DFT results

formula, system, functional, remark, adsorption energy (negative if bound) [eV]
"adsorbed NH2 on a dried amorphous SiO2 surface having strained, exposed Si atoms and 1.4 free OH groups per nm²", "non-dissociative adsorption, θ = 0.69 nm⁻²", ωB97M-V//r2SCAN+rVV10, "the same calculation in r2SCAN+rVV10 missed its lab check; one small patch, and a learned potential made the glass; the surface is metastable, as it has a lower form", -1.25
SiF2 on clean α-Al2O3(0001), "non-dissociative adsorption, θ = 0.73 nm⁻²", HSE06-D3//r2SCAN+rVV10, "not checked against measurements; partly dissociated, with a bond stretched by over 18%; at best metastable, as a reacted form is lower in r2SCAN+rVV10", -2.00
EtCOOH adsorbed on bare RuAl(110), "coverage 1.00 per nm², intact", vdW-DF2, the same calculation in r2SCAN+rVV10 missed its lab check, -0.34
"AlMe2Cl adsorbed on bare TiN(111), ending in Ti", "non-dissociative adsorption, θ = 1.08 nm⁻²", rev-vdW-DF2, "the same calculation in r2SCAN+rVV10 missed its lab check; the program warned about an electronic state; may include a change of the slab's magnetic state; counts from the monomer, though the vapour can be largely dimers; at best metastable, as a reacted form is lower in r2SCAN+rVV10", -2.86